| formula | space group | case | theory | result |
|---|---|---|---|---|
| TiHfZr₇ intermetallic | P-6m2, No. 187 | - | DFT (PBEsol) | average volume per atom 21.4 Å^3/atom |
| ZrTiAs2 | P-3m1 | (11-20) surface, 3.7 Å film | HSE06 hybrid DFT | calculated band gap 0.00 eV |
| Al1 As2 In3 Sb2 (11-20) surface | P3m1, No. 156 | thickness t = 10.9 Å | HISS+SOC | valence band maximum below the vacuum level 5.16 eV |
| lanthanum iridium cobalt oxide LaIrCoO₆ | P312, No. 149 | (11-20) slab, thickness t = 5.0 Å | r2SCAN+rVV10 | net magnetic moment μ 0.56 μB per atom |